Simulation summary

hybrid DFT (HSE06) gives Be2GeO4 (space group Pnma) a calculated band gap of 6.01 eV. hybrid DFT (HSE06) gives SrB2C8 (space group Ima2) a calculated band gap of 0.70 eV. DFT (PBEsol) predicts that CaZr2N3 (space group P-3m1) has a calculated band gap of 0.00 eV. HSEsol gives Mg3HgTe4 (space group P-43m) a calculated band gap of 1.97 eV. hybrid DFT (HSE06) predicts that Si2C5 (space group Pna21) has a calculated band gap of 1.97 eV. hybrid DFT (HSE06) predicts that SrCdSi (space group F-43m) has a calculated band gap of 0.98 eV. r2SCAN+rVV10 gives indium monoselenide (space group Pbca) a calculated band gap of 1.41 eV. When InSe (phase not stated) is measured, the band gap is 1.27 eV (single crystal, n-type, long-wavelength photoresponse cut-off, photocurrent spectrum cut-off). DFT (r2SCAN) predicts that Tl3Pt2Ir3Te10 (space group C2/m) has a calculated band gap of 0.11 eV. hybrid DFT (HSE06) predicts that molybdenum disilicide (space group Pnma) has a calculated band gap of 0.00 eV. DFT (r2SCAN) gives MgNb3O8 (space group P2) (spin polarisation off) a calculated band gap of 0.00 eV. hybrid DFT (HSE06) gives Cu2BeSnTe4 (space group I-4) a calculated band gap of 0.76 eV. hybrid DFT (HSE06) predicts that Tm3Ag3Sb4 (space group I-43d) (remark: 4f levels left out) has a calculated band gap of 0.96 eV.